First-principles data

Task: estimate the HSE06 result for missing O atom near the interface of amorphous Y₂O₃ with amorphous SiO₂ (3.7 Å into the amorphous Y2O3 from interface 1, at a site bonded to 3 Y) (remark: one site in one model; a lower structure may be missing; this method missed its lab check).
Answer: +2/+1 trap level above the valence band edge of amorphous Y₂O₃ 3.66 eV, depth of the (+2/+1) defect level below the conduction band edge of amorphous Y₂O₃ 1.50 eV, +2/+1 trap level above the valence band edge of amorphous SiO₂ 5.21 eV and depth of the (+2/+1) defect level below the conduction band edge of amorphous SiO₂ 2.26 eV